Computed values

Zr$_4$Ni$_3$Al$_{16}$ (P4/mmm); r2SCAN meta-GGA; cell volume per atom 16 Å3/atom
Cs$_2$RbSb$_2$Cl$_9$ (P$\bar{3}$m1); r2SCAN+rVV10; formation energy relative to the convex hull 6 meV atom⁻¹; cohesive energy 3.10 eV per atom; calculated density 3.42 g/cc; formation energy with SOC -1.686 eV per atom
Ag$_2$GaAlO$_4$ (P$\bar{3}$m1); r2SCAN meta-GGA; second-order elastic constant C$_{11}$ 285 GPa; second-order elastic constant C$_{12}$ 93.8 GPa; second-order elastic constant C$_{13}$ 74.9 GPa; second-order elastic constant C$_{33}$ 478 GPa; second-order elastic constant C$_{44}$ 14.9 GPa; second-order elastic constant C$_{14}$ 0.1 GPa
La$_6$RhIr$_2$ (C2/c); r2SCAN meta-GGA; Ir 5d orbital occupancy per atom 8.0; E$_F$-referenced center of mass of the occupied Ir 5d partial DOS -2.93 eV
Ti$_4$Mo$_2$Zn$_3$C$_3$ (C2/c); r2SCAN meta-GGA; ρλ along the worst axis 28.9 ×10⁻¹⁶ Ω m²
Sr3SiO5 (P4/ncc); HSE06 hybrid DFT; calculated energy gap 5.6 eV
CsAuP (Cmce); r2SCAN+rVV10; d$_{NN}$(P–P) 2.25 Å; shortest Au–P distance 2.38 Å; shortest Cs–P distance 3.47 Å
C$_{10}$H$_8$ClCuN$_2$S (P$\bar{1}$); r2SCAN+rVV10; second-order elastic constant C$_{11}$ 29.8 GPa; second-order elastic constant C$_{12}$ 11.1 GPa; second-order elastic constant C$_{13}$ 9.4 GPa; second-order elastic constant C$_{22}$ 22.3 GPa; second-order elastic constant C$_{23}$ 9.3 GPa; second-order elastic constant C$_{33}$ 35.2 GPa
Pb$_3$V$_4$O$_3$F$_{19}$ (Cc); r2SCAN+U; dE_g/dP -21.7 meV/GPa; calculated ∂E$_g$/∂(ln V) 0.65 eV; calculated a$_V$ (lowest direct gap) 0.68 eV; bulk modulus B 29.8 GPa
RaGaH$_5$ (P2$_1$); r2SCAN meta-GGA; shortest Ga–H distance 1.56 Å; d$_{NN}$(H–H) 2.65 Å; shortest Ra–H distance 2.80 Å
Rb6Ge2O7 (P21/c); r2SCAN shifted to the HSE06 gap; index of refraction along b at a wavelength of 589 nm 1.65; n(589 nm) nearly ⊥ ab 1.66; index of refraction at 589 nm along a principal axis tilted 7° from a 1.67
HfAs2 (P4/nmm); r2SCAN meta-GGA; average Bader charge of Hf 1.78 e; average Bader charge of As -0.89 e